| crystal | symmetry | theory | electronic density of states near the Fermi level (within about 0.4 eV) [states/eV per atom] |
|---|---|---|---|
| La4PSbBi2 | P2/m, No. 10 | MN15-L | 0.226 |